First-principles data

## reaction intermediate of BBr3 + Al(CH3)2Cl → BBr2Cl + Al(CH3)2Br (ligand exchange, gas phase), singlet, with both the old and the new bonds
ωB97X-D3(BJ) results
B–Br distance (bond broken in the reaction): 2.11 angstrom
bond order (Mayer) of the B–Br bond broken on going from reactants to products: 0.83
Al–Cl distance (bond broken in the reaction): 2.33 angstrom
bond order (Mayer) of the Al–Cl bond broken on going from reactants to products: 0.58
r_B–Cl (bond formed during the reaction): 1.93 angstrom
Mayer bond index of the B-Cl bond that the reaction creates: 0.85